r²SCAN+rVV10 gives a Cu (100) (Fm-3m)/Ge (100) (Fd-3m) junction a shortest interfacial contact distance of 2.36 Å and an interface dipole potential of 0.0779 eV.
r²SCAN+rVV10 gives a Ca3V2O8 (11-2) (C2/m)/C (100) (Fd-3m) junction a shortest interfacial contact distance of 1.38 Å.
r²SCAN+rVV10 predicts that a LuPd (100) (Pm-3m)/NaF (100) (Fm-3m) junction has a shortest interfacial contact distance of 2.60 Å and an interface dipole potential of 1.36 eV.
r²SCAN+rVV10 predicts that a TiSb2 (112) (I4/mcm)/BP (111)A (F-43m) junction, lattice match 3 has a shortest interfacial contact distance of 2.24 Å.
r²SCAN+rVV10 predicts that a NbGa3 (001) (I4/mmm)/SrS (100) (Fm-3m) junction has a shortest interfacial contact distance of 3.02 Å and an interface dipole potential of 1.53 eV.
r²SCAN+rVV10 predicts that Fm-3m Au(111) on F-43m BeTe(111)A, fit 4 has a shortest interfacial contact distance of 2.32 Å and an interface dipole potential of -0.777 eV.
r²SCAN+rVV10 gives a TiO (20-1) (C2/m)/SrTiO3 (100) (Pm-3m) junction a shortest interfacial contact distance of 1.95 Å and an interface dipole potential of -1.06 eV.
r²SCAN+rVV10 predicts that a Mo (100) (Im-3m)/HfO2 (001) (P4_2/nmc) junction has a shortest interfacial contact distance of 2.04 Å and an interface dipole potential of -0.644 eV.
r²SCAN+rVV10 predicts that P-62m TaN(10-10) on R-3c GaF3(10-11), fit 2 has a shortest interfacial contact distance of 2.06 Å and an interface dipole potential of -0.786 eV.
r²SCAN+rVV10 gives Fd-3m YPt2(111) on P63/mmc K3Sb(0001) a shortest interfacial contact distance of 2.80 Å and an interface dipole potential of 3.58 eV.
r²SCAN+rVV10 predicts that a Mo2N (100) (I4_1/amd)/ZnS (10-10) (P6_3mc) [4H polytype] junction has a shortest interfacial contact distance of 2.35 Å and an interface dipole potential of -0.920 eV.
r²SCAN+rVV10 gives a NbAs2 (001) (C2/m)/AlN (10-10) (P6_3mc) junction a shortest interfacial contact distance of 2.10 Å and an interface dipole potential of 0.435 eV.
r²SCAN+rVV10 predicts that a CuSe2 (001) (Pnnm)/AlGaN2 (010) (Pmc2_1) [wurtzite (10-10)] junction has a shortest interfacial contact distance of 1.98 Å and an interface dipole potential of 1.41 eV.
r²SCAN+rVV10 predicts that a Bi (01-12) (R-3m)/HfO2 (11-1) (P2_1/c) junction has a shortest interfacial contact distance of 2.50 Å and an interface dipole potential of 0.0108 eV.
r²SCAN+rVV10 gives a LaBi (100) (Fm-3m)/MgSb2O6 (100) (P4_2/mnm) junction a shortest interfacial contact distance of 2.19 Å and an interface dipole potential of -2.48 eV.
r²SCAN+rVV10 predicts that an Al (111) (Fm-3m)/ZrCl2 (0001) (R3m) junction has a shortest interfacial contact distance of 3.55 Å and an interface dipole potential of 0.196 eV.
r²SCAN+rVV10 gives a NbRh3 (110) (Pm-3m)/InSe (0001) (P6_3/mmc) junction a shortest interfacial contact distance of 2.46 Å and an interface dipole potential of -0.956 eV.
r²SCAN+rVV10 gives Pm-3m KZnF3(100) on P-43m Cu3NbSe4(100) a shortest interfacial contact distance of 1.92 Å.
r²SCAN+rVV10 predicts that a Ni3Se2 (10-11) (R32)/Ba3V2O8 (0001) (R-3m) junction has a shortest interfacial contact distance of 3.35 Å and an interface dipole potential of 0.675 eV.
r²SCAN+rVV10 gives a Pt (111) (Fm-3m)/CaS (100) (Fm-3m) junction, lattice match 2 a shortest interfacial contact distance of 2.40 Å and an interface dipole potential of 2.57 eV.
r²SCAN+rVV10 gives a Ru (0001) (P6_3/mmc)/CdCl2 (0001) (R-3m) junction, lattice match 2 a shortest interfacial contact distance of 2.51 Å and an interface dipole potential of 0.551 eV.
r²SCAN+rVV10 predicts that a MoTe2 (001) (P2_1/m)/SnO2 (110) (P4_2/mnm) junction has a shortest interfacial contact distance of 3.15 Å and an interface dipole potential of -1.36 eV.
r²SCAN+rVV10 predicts that an Ir (110) (Fm-3m)/MgO (100) (Fm-3m) junction, lattice match 2 has a shortest interfacial contact distance of 2.40 Å and an interface dipole potential of 2.10 eV.
r²SCAN+rVV10 predicts that an Ag (110) (Fm-3m)/LaLuO3 (100) (Pnma) junction has a shortest interfacial contact distance of 2.21 Å and an interface dipole potential of 0.761 eV.
r²SCAN+rVV10 gives an In (101) (I4/mmm)/La2O3 (0001) (P-3m1) junction a shortest interfacial contact distance of 2.36 Å and an interface dipole potential of 0.780 eV.
r²SCAN+rVV10 gives a Ru (10-11) (P6_3/mmc)/ZnS (110) (F-43m) junction a shortest interfacial contact distance of 2.25 Å and an interface dipole potential of 0.744 eV.
r²SCAN+rVV10 predicts that Fm-3m Pt(111) on R-3 CaSnO3(0001) has a shortest interfacial contact distance of 2.76 Å and an interface dipole potential of 2.58 eV.
r²SCAN+rVV10 predicts that Pm-3m LaPb3(110) on Fm-3m CaO(100), fit 2 has a shortest interfacial contact distance of 2.46 Å and an interface dipole potential of 1.87 eV.
r²SCAN+rVV10 gives a Pd (100) (Fm-3m)/AlSb (100) (F-43m) junction a shortest interfacial contact distance of 2.36 Å and an interface dipole potential of -0.0278 eV.
r²SCAN+rVV10 predicts that I4/m Zr5Te4(110) on Pna21 ZnSiN2(100) has a shortest interfacial contact distance of 2.16 Å and an interface dipole potential of -0.877 eV.
r²SCAN+rVV10 gives a MnAs (10-10) (P6_3/mmc)/GaP (100) (F-43m) junction, lattice match 2 a shortest interfacial contact distance of 2.30 Å.
r²SCAN+rVV10 predicts that a Zr3Te (100) (I-4)/ZnS (110) (F-43m) junction has a shortest interfacial contact distance of 2.44 Å and an interface dipole potential of -1.69 eV.